TaTiCAs (P6₃mc, #186) by r2SCAN meta-GGA → ε″ (interband, 3 eV) 14, ε″ (interband, 5 eV) 11
ZnNiZr₂ (P4/mmm, #123) by r2SCAN meta-GGA → ε″ (interband, 0.5 eV) 82, ε″ (interband, 0.75 eV) 47, ε″ (interband, 1 eV) 38, ε″ (interband, 1.25 eV) 32, ε″ (interband, 1.5 eV) 22, ε″ (interband, 2 eV) 18
RuTiZr (Cmcm, #63) by r2SCAN meta-GGA → ε″ (interband, 0.5 eV) 52, ε″ (interband, 0.75 eV) 38, ε″ (interband, 1 eV) 32, ε″ (interband, 1.25 eV) 34, ε″ (interband, 1.5 eV) 35, ε″ (interband, 2 eV) 27
Ga₃AuY₃ (C2/m, #12) by r2SCAN meta-GGA → ε″ (interband, 0.5 eV) 43, ε″ (interband, 0.75 eV) 46, ε″ (interband, 1 eV) 37, ε″ (interband, 1.25 eV) 29, ε″ (interband, 1.5 eV) 21, ε″ (interband, 2 eV) 14
SrPd4In2Ga (R-3m) by r2SCAN meta-GGA → ε″ (interband, 3 eV) 7.7, ε″ (interband, 5 eV) 4.6
InIrCa₃ (Fmmm, #69) by r2SCAN meta-GGA → ε″ (interband, 3 eV) 6.7, ε″ (interband, 5 eV) 5.8
Ba2Ag2Au (Amm2) by r2SCAN meta-GGA → ε″ (interband, 0.5 eV) 39, ε″ (interband, 0.75 eV) 28, ε″ (interband, 1 eV) 36, ε″ (interband, 1.25 eV) 23, ε″ (interband, 1.5 eV) 16, ε″ (interband, 2 eV) 9.1
NiCoTi₄P₂ (Pm, #6) by r2SCAN meta-GGA → ε″ (interband, 0.5 eV) 60, ε″ (interband, 0.75 eV) 50, ε″ (interband, 1 eV) 38, ε″ (interband, 1.25 eV) 26, ε″ (interband, 1.5 eV) 24, ε″ (interband, 2 eV) 19
Zn₂PtSr (R3m, #160) by r2SCAN meta-GGA → ε″ (interband, 3 eV) 4.9, ε″ (interband, 5 eV) 4.2
GaNiNb (P6̄m2, #187) by r2SCAN meta-GGA → ε″ (interband, 3 eV) 15, ε″ (interband, 5 eV) 12
BiLa₃O (Pm3̄m, #221) by r²SCAN+rVV10 → ε″ (interband, 0.5 eV) 46, ε″ (interband, 0.75 eV) 27, ε″ (interband, 1 eV) 20, ε″ (interband, 1.25 eV) 18, ε″ (interband, 1.5 eV) 10, ε″ (interband, 2 eV) 6.8
In₃YSr₂ (Cmmm, #65) by r2SCAN meta-GGA → ε″ (interband, 3 eV) 7.9, ε″ (interband, 5 eV) 4.6